First-principles data

When KGd(CO3)2 (space group R-3, rhombohedral) is calculated with r2SCAN, the incompressibility is 41 GPa.

When Al2V4O13 (space group P-1, triclinic) is calculated with r2SCAN, the incompressibility is 67 GPa.

When Na4MoO5 (space group P-1, triclinic) is calculated with r2SCAN, the incompressibility is 54 GPa.

We ran r2SCAN+rVV10 on lithium thioantimonate (Li3SbS4) (space group Pmn21, orthorhombic) and found that its incompressibility is 32 GPa.

We ran r2SCAN on BeGa2GeAs4 (space group I-42m, tetragonal) and found that its incompressibility is 74 GPa.

When CaHf15O31 (space group P1, triclinic) is calculated with r2SCAN, the incompressibility is 201 GPa.

When Cu2Ti5O11 (space group C2/m, monoclinic) is calculated with r2SCAN+U, the incompressibility is 134 GPa.

We ran r2SCAN on TlGdSe2 (space group Fd-3m, cubic) and found that its incompressibility is 46 GPa.

When Cs2TaVN4 (space group F-43m, cubic) is calculated with r2SCAN, the incompressibility is 113 GPa.

When Sn3(SO4)2(SeO4)4 (space group P-1, triclinic) is calculated with r2SCAN+rVV10, the incompressibility is 32 GPa.

When BaIrSi3 (space group I4mm, tetragonal) is calculated with r2SCAN, the incompressibility is 105 GPa.

We ran r2SCAN on Hf9Si8N16 (space group C2/m, monoclinic) and found that its incompressibility is 171 GPa.

When GdAg24Al7F48 (space group P-1) is calculated with r2SCAN, the incompressibility is 66 GPa.

We ran r2SCAN+U on AuGe7V16O48 (space group P1, triclinic) and found that its incompressibility is 181 GPa.

We ran r2SCAN on Ba4Pt4CdZn2In (space group P222) and found that its incompressibility is 45 GPa.

When Ca18Ac9P8NBr36 (space group P3m1, trigonal) is calculated with r2SCAN, the incompressibility is 14 GPa.